Simulation summary

According to r²SCAN+rVV10, K3Na3MgCl8 in R-3m has a Mg–Cl nearest-neighbor distance of 2.54 Å, a Na–Cl nearest-neighbor distance of 2.79 Å and a K–Cl nearest-neighbor distance of 3.06 Å.
According to r²SCAN+rVV10, Cs3In2I5Br2 in I4/mmm has an In–Br nearest-neighbor distance of 2.83 Å, an In–I nearest-neighbor distance of 2.99 Å, a Cs–Br nearest-neighbor distance of 3.52 Å and a Cs–I nearest-neighbor distance of 3.94 Å.
According to r²SCAN, TaNb2Mn in P4/mmm has a Nb–Mn nearest-neighbor distance of 2.76 Å and a Ta–Nb nearest-neighbor distance of 2.83 Å.
At the r²SCAN+rVV10 level, monoclinic SrLa$_{3}$Y$_{2}$Te$_{6}$ in C2/m shows an Y–Te nearest-neighbor distance of 3.08 Å, a La–Te nearest-neighbor distance of 3.19 Å and a Sr–Te nearest-neighbor distance of 3.19 Å.
At the r²SCAN level, NaIn(BF4)2 in P-3 shows a B–F nearest-neighbor distance of 1.40 Å, a Na–F nearest-neighbor distance of 2.27 Å and an In–F nearest-neighbor distance of 3.01 Å.
At the r²SCAN+rVV10 level, SbHBrCl6 in P1 shows a H–Cl nearest-neighbor distance of 1.31 Å, a Sb–Cl nearest-neighbor distance of 2.36 Å and a Br–Cl nearest-neighbor distance of 2.38 Å.
According to r²SCAN+U, LaFe2AmO6 in Pmn21 has a Fe–O nearest-neighbor distance of 2.00 Å, an Am–O nearest-neighbor distance of 2.34 Å and a La–O nearest-neighbor distance of 2.42 Å.
At the r²SCAN level, tetragonal Ba$_{2}$Rh$_{3}$IrGe$_{4}$ in P$\bar{4}$m2 shows a Rh–Ge nearest-neighbor distance of 2.43 Å, an Ir–Ge nearest-neighbor distance of 2.44 Å and a Ba–Ge nearest-neighbor distance of 3.46 Å.
At the r²SCAN level, Y2MgS4 in Pnma shows a Mg–S nearest-neighbor distance of 2.39 Å and an Y–S nearest-neighbor distance of 2.70 Å.
According to r²SCAN, trigonal CsIn(SO$_{4}$)$_{2}$ in P$\bar{3}$ has a S–O nearest-neighbor distance of 1.45 Å, an In–O nearest-neighbor distance of 2.14 Å and a Cs–O nearest-neighbor distance of 3.13 Å.
At the r²SCAN level, hexagonal Tb$_{3}$CoGaS$_{7}$ in P6$_{3}$ shows a Ga–S nearest-neighbor distance of 2.24 Å, a Co–S nearest-neighbor distance of 2.44 Å and a Tb–S nearest-neighbor distance of 2.75 Å.
According to r²SCAN, ZrPt2 in I4/mmm has a first-neighbor distance r(Pt–Pt) of 2.79 Å and a Zr–Pt nearest-neighbor distance of 2.83 Å.
According to r²SCAN, monoclinic Sc$_{6}$Se$_{2}$S in P2$_{1}$/c has a Sc–S nearest-neighbor distance of 2.52 Å and a Sc–Se nearest-neighbor distance of 2.69 Å.
At the r²SCAN+rVV10 level, orthorhombic Ba$_{4}$PdBi$_{8}$ in Pmm2 shows a Pd–Bi nearest-neighbor distance of 2.71 Å, a first-neighbor distance r(Bi–Bi) of 3.12 Å and a Ba–Bi nearest-neighbor distance of 3.56 Å.
According to r²SCAN, Mg2ZrAl in P4/mmm has a first-neighbor distance r(Mg–Mg) of 2.97 Å and a Zr–Al nearest-neighbor distance of 2.97 Å.
At the r²SCAN level, InGa2Sn2 in P4/mbm shows a Ga–Sn nearest-neighbor distance of 2.98 Å and an In–Sn nearest-neighbor distance of 3.22 Å.